| Compound | Symmetry | Functional | Resistivity–mean free path product along the worst axis [×10⁻¹⁶ Ω m²] |
|---|---|---|---|
| La2Mg5Ag3 | Cmc21 | r2SCAN | 46.1 |
| BaAuGa2Sn | I4mm | r2SCAN | 32.0 |